First-principles data

According to HSE06, SrLu2O4 [Pnma] has a calculated least direct gap of 5.30 eV.